Simulation summary

Calculations on F interface diffusion at the Ir(111) ∥ TaN(0001) CSL interface (WC-type TaN, Ta termination) (domain-matched at 16:13 surface unit cells, 13.9° twist, TaN carrying strains of 2.7% and 2.7%) with DFT (PBEsol) (remark: the same calculation in r2SCAN missed its lab check; an idealized interface) yield an activation energy including any defect formation (along [-101]) of 3.54 eV and an activation energy including any defect formation (along [1-21]) of 3.54 eV.
Calculations on gaseous InMe(SiMe3) (name: methyl(trimethylsilyl)indium) with G0W0@ωB97X-D3(BJ)//ωB97X-D3(BJ) (remark: not checked against measurements) yield a binding energy of occupied level 13 (counted from the highest, with levels of like energy grouped) of 22.0 eV, a binding energy of occupied level 14 (counted from the highest, with levels of like energy grouped) of 22.9 eV, a binding energy of occupied level 15 (counted from the highest, with levels of like energy grouped) of 23.0 eV, a binding energy of occupied level 16 (counted from the highest, with levels of like energy grouped) of 23.4 eV and a binding energy of occupied level 17 (counted from the highest, with levels of like energy grouped) of 23.7 eV.
Calculations on Ti on Hf's site next to interstitial O in monoclinic HfO2 (P21/c) (charge -1, spin 1/2, about C1 symmetry, nucleus: O with 1 O at 2.03 Å and 3 Hf at 2.08 to 2.22 Å, 2.03 Å from the atom with the most spin) with hybrid DFT (HSE06) (remark: this charge is never the stable one) yield a principal ¹⁷O hyperfine value (smallest in size) of 12.6 MHz, a principal ¹⁷O hyperfine value (middle in size) of 13.3 MHz, a principal ¹⁷O hyperfine value (largest in size) of -183 MHz and a core-polarization part of the isotropic ¹⁷O hyperfine coupling of 56.8 MHz.
With DFT (r2SCAN), we obtain for tantalum trialuminide (TaAl3) (No. 139) (D0₂₂ structure, (001)[010] shear at a constant hydrostatic pressure of 4 GPa, other stresses relaxed, stress and strain measured from the pressurized state) (remark: past the first instability in r2SCAN) a lowest phonon frequency (over a small supercell's wavevectors without the translations, negative if imaginary, at 24.5% shear strain) of -1.68 THz.
With r²SCAN on HSE06 geometries, we obtain for a Tc(In) center in bixbyite indium oxide (No. 206) (charge +1, spin 3/2, on the In site with 6 O at a mean 2.18 Å, about S6 symmetry, nucleus: O with 4 In at 2.12 to 2.24 Å, 4.01 Å from the atom with the most spin, mean of 6 alike) (remark: in a test radical the isotropic part was over 25% off the all-electron value) an isotropic ¹⁷O hyperfine coupling a of -0.46 MHz and an axial ¹⁷O hyperfine coupling b (A∥ = a + 2b) of -0.16 MHz.
Calculations on an Ag(Zr) center in HZO (HfZrO4) (No. 65) with G0W0@r²SCAN + r²SCAN relaxation energies (remark: less sure for a partly filled d or f shell; a charge may not be stable; the host's gap may be too narrow; not converged with the cell's size; not checked against measurements) yield a transition level above valence band (+1/0) of 0.94 eV.
Calculations on the H(i)-Hf(La) associate in hexagonal lanthanum oxide (charge -1, spin 1/2, about Cs symmetry, nucleus: Hf with 5 O at 2.05 to 2.12 Å and 1 H at 2.10 Å, part of the defect, 4.13 Å from the atom with the most spin) with DD-PBE0 on HSE06 geometries (remark: hardly checked against measurements for such a metal; a lower, rearranged state exists; the cell is far too small for this state; the isotropic part lacks core polarization) yield an isotropic ¹⁷⁷Hf hyperfine coupling a of 11.8 MHz and an axial ¹⁷⁷Hf hyperfine coupling b (A∥ = a + 2b) of 0.34 MHz.
With r²SCAN+rVV10, we obtain for the etch step (*O)2SiF2 + HF(g) + H2O(g) → (*O)SiF3 + *OH + H2O(g) (HF breaking the Si-O back bond, with H2O as the proton's relay; once the site has reacted with 1 HF) on hydroxylated α-quartz SiO2(10-10) with 7.6 vicinal silanols nm⁻² (cell area 1.31 nm²) a highest occupied level of the slab (before the step, relative to vacuum) of -8.29 eV, a lowest unoccupied level of the slab (before the step, relative to vacuum) of -2.08 eV, a highest occupied level of the slab (after the step, with any gaseous product gone, relative to vacuum) of -8.42 eV and a lowest unoccupied level of the slab (after the step, with any gaseous product gone, relative to vacuum) of -2.40 eV.
Calculations on a Sc(Hf) center in hafnium silicate (HfSiO4) (No. 141) (charge 0, spin 1/2, about C1 symmetry, nucleus: Sc with 8 O at 2.08 to 2.71 Å, part of the defect, 2.71 Å from the atom with the most spin) with hybrid DFT (HSE06) (remark: not checked against measurements; a lower, rearranged state exists) yield a quadrupole coupling eQVzz/h of ⁴⁵Sc of -20.5 MHz and a field-gradient asymmetry η of 0.24.
Calculations on initially clean anatase TiO2(001) after adsorption of 10.9 HBr/nm² (1.28 nm² supercell) with RPBE//r²SCAN+rVV10 (remark: a lower structure may exist; a rebuilt layer, which a real surface needn't reach; the starting surface has a lower form) yield a shift of the vacuum level from the unmodified surface (against the potential deep in the slab) of 0.92 eV.
With rev-vdW-DF2 + harmonic transition-state theory, we obtain for outward migration of O at the C54-phase TiSi2(131) surface with mixed Si/Ti termination (axes a < b < c, the most weakly bound atom of an adsorbed layer of 5.4 O atoms/nm² (4 per cell), with the others left on the surface, from its most stable site up to 2.15 Å deep to that on the surface) (remark: not checked against measurements; metastable, as a structure with another adatom moved lies lower; a lower route may have been missed; the saddle leads to a state with another adatom moved) a log10 of the rate constant in s⁻¹ (200 °C) of 12.4, a log10 of the rate constant in s⁻¹ (300 °C) of 12.5 and a log10 of the rate constant in s⁻¹ (400 °C) of 12.5.
Calculations on Ti(OiPr)4 adsorbed on fluorinated monoclinic ZrO2(-111), with 18.0 F per nm² (coverage 0.56 per nm², intact) with ωB97M-V//r²SCAN+rVV10 (remark: not checked against measurements; the surface is metastable, as it has a lower form; a bond of the surface opens) yield an adsorption energy (negative if bound) of -2.51 eV.